crystal, case, theory, remark, result
"I atom transfer from adsorbed SiI₃CH₃ to the Si-terminated TaSi₂(101̄2) surface, leaving SiI₂CH₃*", -, RPBE//rev-vdW-DF2, not checked against measurements; the surface itself rearranges, "surface reaction energy ΔE, each adsorbate in its own cell -0.99 eV"
Ge(100)-(2×1) with H-Ge-Ge-H surface dimers (one H per dimer atom), "reaction Ge-H* + SiH3Me → Ge-SiH2Me* + H2 (SiH3Me = methylsilane), in-plane cell area 1.28 nm²", optB88-vdW//r2SCAN+rVV10, not checked against measurements; other bonds change too, "E(adsorbed products) − E(separated reactants) -0.51 eV; energy of the separated products relative to the separated reactants -0.45 eV; byproduct desorption energy, E_des 0.06 eV"
the reaction CCHCH2CCCHCHC* → CCHCHCCCH2CC* + H* on Ir(211), -, optB88-vdW//rev-vdW-DF2, not checked against measurements, "surface reaction energy ΔE, each adsorbate in its own cell -0.04 eV"
surface reaction SiCH₃* + H* → CH₄* + Si* on the Ru(0001) surface, -, rev-vdW-DF2, not checked against measurements, "surface reaction energy ΔE, each adsorbate in its own cell 0.81 eV"
SiCl₃OH* → SiCl₂OH* + Cl* on the Si-terminated tetragonal MoSi₂(112) surface, -, optB88-vdW//rev-vdW-DF2, not checked against measurements, "surface reaction energy ΔE, each adsorbate in its own cell -1.13 eV"
the reaction BC* → B* + C* on Al-terminated Al3Ta(110), -, optB88-vdW//rev-vdW-DF2, not checked against measurements, "surface reaction energy ΔE, each adsorbate in its own cell 1.61 eV"
non-crystalline SiCN hydrogenated to 39 at.% H (cell formula Si₃₆N₂₂C₂₈H₅₄), "reaction Si-H + CH3OH → Si-OCH3 + H2 of one molecule with one Si-H bond, mean of representative bonds, n = 3", r2SCAN on r2SCAN+rVV10 geometries, the same calculation in r2SCAN+rVV10 missed its lab check on reaction energies; the glass is a bond-switching model, "reaction energy ΔE (from the isolated molecule and bare glass, byproduct released as gas, negative if favorable) -0.78 eV"
dissociation of adsorbed Rh(acac)3 into adsorbed Rh(acac)2 and adsorbed acac on Rh(111), acac: acetylacetonate, optB88-vdW//rev-vdW-DF2, this method puts whole depositions too far uphill, "surface reaction energy ΔE, each adsorbate in its own cell -1.12 eV"
Al(C₂H₅)₃Br* + TiBr₃* -> Al(C₂H₅)₂Br* + Ti(C₂H₅)Br₃* on γ-TiAl(110) with Al termination, -, r2SCAN+rVV10//rev-vdW-DF2, this method puts whole depositions too far uphill; the energy of spin polarization is rev-vdW-DF2's; the slab's lower magnetic state isn't used, "surface reaction energy ΔE, each adsorbate in its own cell -0.95 eV"
amorphous SiO₂ film surface with an areal OH density of 4.1/nm², "reaction O-H* + HfCp(NMe2)3 → O-Hf(C5H5)(NMe2)2* + HNMe2 (HfCp(NMe2)3 = (cyclopentadienyl)tris(dimethylamido)hafnium) at a full inhibitor layer of 1,3-dimethylimidazol-2-ylidene (bound by IMe + H* → C5H9N2*; 0.7 per nm²), in-plane cell area 1.45 nm²", HSE06-D3(BJ)//r2SCAN+rVV10, not checked against measurements; one patch of a glass that a learned potential made; the separated products may be too high; the slab has a lower form, energy of the separated products relative to the separated reactants -1.83 eV
reaction Ta(N(CH3)2)4N* → Ta(N(CH3)2)3N* + N(CH3)2* on N-terminated ε-TaN(10-11), -, RPBE//rev-vdW-DF2, this method puts whole depositions too far uphill, "surface reaction energy ΔE, each adsorbate in its own cell -2.38 eV"
HI* dissociation to H* and I* on the Al-terminated θ-CuAl₂(001) surface, -, r2SCAN+rVV10//rev-vdW-DF2, not checked against measurements, "surface reaction energy ΔE, each adsorbate in its own cell -1.65 eV"
elementary step Mo(C₂H₅)* + * → Mo* + C₂H₅* on Mo(110), -, RPBE//rev-vdW-DF2, this method puts whole depositions too far uphill, "surface reaction energy ΔE, each adsorbate in its own cell -0.21 eV"
dissociation of adsorbed CH₂CH into adsorbed C₂H₂ and H on Co(0001), -, r2SCAN+rVV10//rev-vdW-DF2, not checked against measurements, "surface reaction energy ΔE, each adsorbate in its own cell -0.94 eV"
CH₃N(C)CH₂CH₂N(C)CH₂* dissociation into CH₃N(C)CH₂CH₂NC* and CH₂* on the Al/Co-terminated CoAl(110) surface, -, rev-vdW-DF2, not checked against measurements, "surface reaction energy ΔE, each adsorbate in its own cell -0.48 eV"
non-crystalline Si₃N₄ with 4.3 surface NH₂ and 4.3 surface NH per square nanometer, "reaction N-H* + MoO2Cl2 → N-MoO2Cl* + HCl at a full inhibitor layer of CF3C2H4SH (bound by CF3C2H4SH + NH2* → C3H4SF3* + NH3; 3.4 per nm²), in-plane cell area 1.16 nm²", rev-vdW-DF2//r2SCAN+rVV10, not checked against measurements; its edge-sharing tetrahedra may be unusually reactive; one patch of a glass that a learned potential made; the slab has a lower form, E(adsorbed products) − E(separated reactants) 0.84 eV